{"compound": "InSnO3Br", "space_group": "Pmmm", "method": "SevenNet-0 (machine-learned potential)", "volume [Å³ per atom]": 16.6}
{"compound": "ordered Sc0.75In0.25N", "space_group": "C2/m, no. 12", "method": "DFT (PBEsol)", "shortest distance between two atoms [Å]": 2.195}
{"compound": "ordered CuIn0.5Ga0.5O2", "space_group": "Pmma, no. 51", "system": "Va_{O}⁰ (next to 1 Cu, 2 Ga and 1 In), 32-atom cell, from the pure elements", "method": "r2SCAN+rVV10", "defect formation energy [eV]": 4.15}
{"compound": "In2Ga4SeS5", "system": "Zn_{Ga} (site 1 of 4) in a sheet, 1 in 12", "method": "DFT (PBE)", "ionization potential [eV]": 5.88}
{"compound": "FeB-type HfSi", "space_group": "Pnma", "system": "(100) surface, 13.6 Å film", "method": "DFT (PBE)", "remark": "doubtful: it includes the strain energy of another functional's geometry", "surface energy [J/m²]": 2.47}
{"compound": "L10 NiPd", "space_group": "P4/mmm", "system": "(110) surface, 3.8 Å film", "method": "r2SCAN meta-GGA", "net moment [μB per atom]": 0.63}
{"compound": "HfSiN2O", "space_group": "Cm, no. 8", "method": "DFT (PBEsol)", "calculated band gap [eV]": 3.06}
{"compound": "CoCu", "space_group": "R-3m", "system": "(11-20) surface, 6.1 Å film", "method": "DFT (PBEsol)", "work function [eV]": 4.61}